Simulation summary

| crystal | case | functional | remark | energy per atom to break the cluster up completely into isolated adatoms on the surface [eV] | dissociation energy for loss of one atom as an isolated adatom [eV] |
|---|---|---|---|---|---|
| a 2-atom Rh cluster on bare monoclinic ZrO2(-111) | lowest form found, unreacted with the surface | HSE06+D3(BJ)//r²SCAN+rVV10 | the same calculation in r2SCAN+rVV10 missed its lab check; rests on an intact structure that is metastable against reacting with the surface | 0.62 | 1.25 |